crystal; space group; case; functional; density of states within about 0.4 eV of the Fermi energy [states/eV per atom]
B19 TiPd; Pmma, no. 51; Co at the Pd position (Co_{Pd}), 25% Co; hybrid DFT (HSE06); 0.663